Task: estimate the GGA-PBEsol result for Ge3Si3N8 (No. 6) (-0.8% biaxial strain in the (010) plane).
Answer: largest Ge–ligand distance in the first coordination shell 1.843 angstrom and strain perpendicular to the (010) plane 0.370 %